Calculated properties

| Compound | System | Theory | Result |
|---|---|---|---|
| rhodium incorporated at one Si lattice site 5.1 Å beneath the PtSi(011) surface (Si-terminated) | axes b < a < c | rev-vdW-DF2 | h_Rh above the clean-surface top atomic plane -5.06 Å; off-center displacement of Rh 0.32 Å; r(Rh–nearest Si) 2.35 Å; r(Rh–nearest Pt) 2.66 Å; Bader effective charge of Rh -0.45 e; maximum displacement of the host atoms 0.53 Å |
| single Rh-for-Si substitution 5.1 Å under the mixed Si–Ti termination of Ti$_{5}$Si$_{3}$(0001) | - | rev-vdW-DF2 | h_Rh above the clean-surface top atomic plane -5.10 Å; off-center displacement of Rh 0.08 Å; r(Rh–nearest Ti) 2.60 Å; r(Rh–nearest Si) 2.84 Å; Bader effective charge of Rh -1.78 e; maximum displacement of the host atoms 0.11 Å |
| single Rh-for-Si substitution 5.0 Å under the mixed Si–Ti termination of TiSi(210) | axes b < c < a | rev-vdW-DF2 | h_Rh above the clean-surface top atomic plane -4.85 Å; off-center displacement of Rh 0.14 Å; r(Rh–nearest Si) 2.40 Å; r(Rh–nearest Ti) 2.54 Å; Bader effective charge of Rh -1.64 e; maximum displacement of the host atoms 0.12 Å |